Simulation summary

DFT-PBEsol gives Cu2ZnGeTe4 (space group I-42m) (+1% biaxial strain in the (110) plane) an energy relative to the unstrained cell of 1.294 meV/atom and a mean in-plane stress, positive in tension of 0.971 GPa.